Calculated properties

aqueous conversion of [Ga(C3H7NO2)(OH)(H2O)4]²⁺ (octahedral, singlet, ligand bound by 1 carboxyl O, protonated at amine N) to [Ga(C3H7NO2)(OH)(H2O)3]²⁺ (octahedral, singlet, ligand bound by 2 carboxyl O, protonated at amine N), balanced by liquid water; ligand, in any protonation state: β-alaninate; LC-ωPBE-D3(BJ)/SMD//B3LYP-D4 with no outer waters (remark: not checked against measurements); standard-state Gibbs free energy change (25 °C): -0.1 kJ/mol
CH3CH2CH2C adsorbed on Al-terminated Al3Ti(110); rev-vdW-DF2; d(C_ads–Al_surf), shortest: 2.00 Å; d(C_ads–Ti_surf), shortest: 2.08 Å; maximum C–C bond distance in the adsorbate: 1.54 Å
product complex of the gas-phase protolysis Al(N(CH3)2)3 + HCl → Al(N(CH3)2)2Cl + HN(CH3)2, singlet state; ωB97X-D3(BJ); entropy relative to the separated reactants at 298 K and 1 bar: -134.9 J/(mol K); sum of Hirshfeld charges on the atoms of the first reactant: 0.13 e
ligand-exchange pathway from Rh(CH₂CHCH₂)(CO)₂ + Si₂H₆ to RhH(CO)₂ + CH₂CHCH₂SiH₂SiH₃ in the gas phase; ωB97M-V//ωB97X-D3(BJ) (remark: not checked against measurements; a lower saddle may exist); enthalpy change at 298 K from the separated reactants to the singlet activated complex of step 1 of 2: -1.6 kJ/mol
O vacancy with two H inside, in amorphous InZnO (cation ratio In:Zn = 1:2), n-type limit (EF at the CBM), references ½O₂ and ½H₂; r²SCAN (remark: a learned potential made the glass; not checked against measurements); σ(E_f) over sites, q = +2: 0.29 eV; σ(E_f) over sites, q = 0: 0.54 eV
isolated neutral As–Re atom pair, lowest state identified, atoms colliding head-on, vs. initial relative kinetic energy; scalar-relativistic Hartree-Fock (remark: not checked against measurements); internuclear separation at closest approach for E = 1000 eV: 0.671 Å; internuclear separation at closest approach for E = 3000 eV: 0.4967 Å
a-InGaZnO₄ obtained at a quenching rate of 270 K ps⁻¹, Zn atom (bonded to 6 O at 2.03 to 2.37 Å), quenched sample no. 4, free of defects; r²SCAN (remark: such values missed their lab check; a learned potential made the glass); zinc-67 quadrupolar coupling C_Q: 11.6 MHz; quadrupolar asymmetry parameter ηQ: 0.70
pre-reactive complex for gas-phase ligand exchange between AlF₃ and SiH₂Cl₂ to form AlHF₂ and SiHCl₂F, singlet state; ωB97X-D3(BJ); entropy relative to the separated reactants at 298 K and 1 bar: -145.2 J/(mol K); bond length d_Al–Cl of the additional bond between the two reacting species: 2.38 Å; MBO(Al–Cl) for the additional bond between reactants 1 and 2: 0.49; sum of Hirshfeld charges on the atoms of the first reactant: -0.26 e
ZrCuSi (space group Pnma), r2SCAN structure, axes b < a < c; r2SCAN + Boltzmann transport with a constant relaxation time (remark: this method missed its lab check on Hall coefficients for a constant mean free path); ordinary Hall coefficient for B ∥ a and ωcτ ≪ 1 at 295 K (RH < 0 for electrons): 3.65 ×10⁻¹⁰ m³/C; low-field ordinary Hall constant at 295 K for a field applied along the b direction (positive if hole-like): 4.21 ×10⁻¹⁰ m³/C; 295 K low-field ordinary Hall coefficient (B along c, electrons negative, holes positive): 2.70 ×10⁻¹⁰ m³/C; directional mean of the ordinary Hall coefficient for ωcτ ≪ 1 at 295 K (RH < 0 for electrons): 3.52 ×10⁻¹⁰ m³/C
zinc-blende AlP (space group F-43m), point defect Taᵢ; r2SCAN with HSE06 band edges (remark: a lower state may be missing); ZPL for capture of a valence-band hole (initial charge state +1): 1.32 eV; lattice relaxation energy for hole capture by the +1 charge state: 0.19 eV; average vibrational quantum for hole capture by a center of charge +1: 46 meV; lower bound on the Huang–Rhys factor S for hole capture in charge state +1: 4.1; classical activation energy for non-radiative capture of a hole by the defect with charge +1: 1.71 eV; PL FWHM (300 K, hole capture, initial charge +1): 0.26 eV
SrPdIn (space group Pnma), r2SCAN structure, axes b < a < c; r2SCAN+SOC; ⟨vF⟩: 5.71 ×10⁵ m/s
a-SiO₂ slab with 4.1 surface OH per nm², reaction Ru(tmm)(CO)3 → Ru(tmm)(CO)2* + CO (Ru(tmm)(CO)3 = tricarbonyl(trimethylenemethane)ruthenium) at a full inhibitor layer of methanesulfonic acid (bound by MeSO3H + OH* → CH3SO3* + H2O; 3.4 per nm²), less one molecule per cell,, supercell area 1.45 nm², p_gas = 10 Pa; transition-state theory on ωB97M-V//r2SCAN+rVV10 (remark: not checked against measurements; a product has no bond to the surface, and might desorb; one patch of a glass that a learned potential made; the slab has a lower form; with estimated vibrations); log10(net TOF / s⁻¹) at 150 °C, without competing reactions: -12.2; log10(net TOF / s⁻¹) at 250 °C, without competing reactions: -10.2; log10(net TOF / s⁻¹) at 350 °C, without competing reactions: -8.9
bare (111)-oriented iridium surface, Cl atom (bonded to Zr) of intact adsorbed ZrCl4, θ = 0.98 nm⁻²; RPBE ΔSCF on r2SCAN+rVV10 geometries (remark: its lab check passed, but had no case like this); EB(Cl 2p3/2) (EF = 0, calibrated to one experimental line): 198.07 eV
defect complex V_O + 2 H near the heterointerface of an amorphous SiO₂ film on amorphous InGaZnO₄, depth in a-InGaZnO₄ = 0.7 Å, relative to interface 2; r²SCAN (remark: one site in one model; a lower structure may be missing; not checked against measurements); total energy gain from adding 2 free H atoms, charge state +2 throughout: 5.30 eV
isolated neutral Ge–Cd atom pair, lowest-energy state found, with respect to the isolated atoms; scalar-relativistic r2SCAN (remark: not checked against measurements); interaction energy ΔE_int at 1.4 Å: 27.80 eV; interaction energy ΔE_int at 1.5 Å: 17.81 eV; interaction energy ΔE_int at 1.6 Å: 11.32 eV; interaction energy ΔE_int at 1.8 Å: 4.188 eV; interaction energy ΔE_int at 2 Å: 1.035 eV; interaction energy ΔE_int at 2.2 Å: -0.311 eV
amorphous In2O3, In atom (bonded to 5 O; to 6 O without the defect; 2.99 Å from the defect) at interstitial H (charge -1; as a hydroxyl; nearest metals In at 2.6 Å, In at 2.7 Å, In at 2.8 Å, In at 2.9 Å and In at 3.0 Å); r²SCAN (remark: such values missed their lab check, which had only other elements; a learned potential made the glass; metals trap two of the electrons, and in HSE06 such forms are almost never as stable as charge +1; includes a lasting rearrangement of the glass); ¹¹⁵In C_Q: 185 MHz; quadrupolar asymmetry parameter ηQ: 0.26
cubic RhAl (space group Pm-3m), interstitial Cl (Clᵢ) diffusion, P_HCl = P_H₂ = 1 bar, hypothetical dilute solution with compound formation suppressed; PBEsol + harmonic transition-state theory on rescaled r2SCAN geometries and vibrations (remark: not checked against measurements; the small cell strains the interstitial, raising its energy; the small cell strains the saddle, raising its energy); log10 permeability in atoms/(m·s) at 100 °C: -90.9; log10 permeability in atoms/(m·s) at 400 °C: -42.7; log10 permeability in atoms/(m·s) at 800 °C: -20.2
amorphous In-Ga-Zn-O (In:Ga:Zn = 1:3:2), O atom (neighbours Ga at 1.84 Å (which has 4 O), Ga at 1.92 Å (3 O), In at 2.14 Å (5 O); 3.29 Å from the defect) at an O vacancy holding one H (charge -1; as H on metal; the missing O was bonded to 3 Ga; nearest metals Ga at 1.6 Å, Ga at 1.8 Å, Ga at 2.1 Å, Ga at 3.4 Å and Ga at 3.6 Å); HSE06 on r2SCAN geometries (remark: such values missed their lab check; a learned potential made the glass; metals trap two of the electrons, and in HSE06 such forms are almost never as stable as charge +1); ¹⁷O quadrupolar coupling constant C_Q: 4.10 MHz; quadrupolar asymmetry parameter ηQ: 0.42
gas-phase reaction TeMe2 → TeMe + Me; ωB97M(2)//PBE0-D3(BJ) (remark: spin-orbit coupling is treated only roughly); bond dissociation enthalpy at 298 K: 225.2 kJ/mol
H loss from cyclo[C(C)CHCHCHCH]* to the surface, giving cyclo[C(C)CCHCHCH]* + H*, on Rh(211); RPBE//rev-vdW-DF2; transition-state energy relative to the adsorbed reactant: 0.85 eV
Sc-doped layered hexagonal GaN (8.33% of cation sites, layers held flat), in-plane lattice fixed to that of wurtzite (0001) at +1% biaxial strain, one Ga₄₄Sc₄N₄₈ special quasirandom structure; r²SCAN (remark: not checked against measurements); energy relative to the wurtzite film: 460.5 meV per formula unit
an isolated pair of neutral Mo and Rh atoms, lowest electronic state found, spin-unrestricted; scalar-relativistic PBE0 (remark: unlike r2SCAN's); Nα − Nβ at R = 0.45 Å: 3
an isolated pair of neutral Ru and Sb atoms, lowest electronic state found, relative to the separate atoms; scalar-relativistic r2SCAN (remark: not checked against measurements); interaction energy ΔE_int at 1.4 Å: 44.99 eV; interaction energy ΔE_int at 1.5 Å: 28.29 eV; interaction energy ΔE_int at 1.6 Å: 17.27 eV; interaction energy ΔE_int at 1.8 Å: 4.985 eV; interaction energy ΔE_int at 2 Å: -0.102 eV; interaction energy ΔE_int at 2.2 Å: -1.838 eV
hexagonal Ba₂NiSi₃ (space group P-62m), DFT-r2SCAN optimised crystal structure; r2SCAN+SOC; resistivity–mean free path product for transport along a, constant-λ approximation: 75.9 ×10⁻¹⁶ Ω m²; ρλ along the c axis at constant λ: 13.4 ×10⁻¹⁶ Ω m²; resistivity scaling figure of merit ρλ (constant-λ approximation, from orientation-averaged σ): 29.7 ×10⁻¹⁶ Ω m²
an O vacancy near the interface of Si4O5N2 on Si(001), 0.3 Å into the amorphous Si4O5N2 from interface 1, total charge +1, reaction: Si-H-Si → Si-Si + H on a nearby anion; r²SCAN (remark: one path at one site in one model; an end point may not be fully relaxed; the path dips below its start; the products have a lower arrangement; not checked against measurements); total-energy change from initial to final state: 1.28 eV
hydroxyl-terminated α-Al₂O₃(0001) (bridging OH, 15.3 nm⁻²), ordered monolayer of the silanetriol C18H40O3Si (O-H* + R-Si(OH)3 → O-Si(OH)2R* + H2O, R = octadecyl); optB88-vdW on rev-vdW-DF2 geometries (remark: not checked against measurements; the silanes aren't cross-linked; a small difference, which magnifies errors); ΔE_rxn per additional molecule for a coverage change from 3.41 to 5.11 nm⁻² (exothermic if negative): -1.1 eV
gaseous Mo(NtBu)(NH2)⁻, triplet, anion of: amido(tert-butylimido)molybdenum; ωB97M-V//ωB97X-D3(BJ) (remark: the singlet is spin-contaminated, so the true gap is probably about twice this); singlet–triplet electronic energy gap (ES − ET): 0.41 eV
the gas-phase dissociative electron attachment e⁻ + B(NMe2) → B + NMe2⁻; CCSD(T)//ωB97X-D3(BJ) (remark: not checked against measurements); thermochemical threshold at 0 K: 4.62 eV
freestanding AlN thin film with (0001) orientation and 3 cation layers derived from the wurtzite structure (P63mc), 2×2 cell, with 1 × (N³⁻ added on the positive face and N³⁻ taken off on the negative face) per 33 Å² cell; r2SCAN+rVV10 (remark: not checked against measurements); interlayer separation Δz between cation planes 1 and 2 (plane 1 at the positive polar surface): 2.473 Å; interlayer separation Δz between cation planes 2 and 3 (plane 1 at the positive polar surface): 2.450 Å
(10-10) surface of GaN with one OH bonded to each outermost gallium atom and one H to each outermost nitrogen atom, etch step *Ga + *OH + HI(g) → *Ga-I + H2O(g) (HI turning OH into H2O), simulation cell of 0.99 nm²; r2SCAN+rVV10; Ga-I distance in the product between the atoms that were meant to bond: 4.04 Å
gas-phase oxidative addition of HI to RhH(CO)₃ to form RhH₂I(CO)₃; ωB97X-D3(BJ); net charge on the Rh atom in reactant 1 by Hirshfeld partitioning: 0.07 e; length of the iodine–hydrogen bond that reacts in the second reactant: 1.61 Å; MBO(I–H) for the reacting bond in the second reactant: 0.99; Hirshfeld atomic charge q(I) in the second reactant: -0.06 e
interstitial O in a stack of monoclinic HfO2(010) between Mo(110) electrodes with 5.6 more O per nm², separation of 1.3 Å from the electrode's top atomic plane facing interface 1, areal concentration 9.4×10¹³ cm⁻²; HSE (remark: one site in one model; not checked against measurements); defect formation energy at the electrode Fermi level, referenced to O₂ molecules: -3.68 eV